Computed values

PBEsol gives Ag2 Ba3 Bi4 (space group C2/m) a mean distance d_avg of the 3 nearest atoms from the Bi site of 2.971 Å. r²SCAN predicts that B4 Bi1 N2 P1 (space group Cm) has a mean distance d_avg of the 3 nearest atoms from the Bi site of 2.551 Å. rev-vdW-DF2 predicts that Bi1 I2 (space group C2/m) has a mean distance d_avg of the 3 nearest atoms from the Bi site of 3.108 Å.